Simulation summary

Task: estimate the r2SCAN+rVV10, calibrated result for Li4Co3Sb5O16 [Cm].
Answer: IS (121Sb) 2.71 mm/s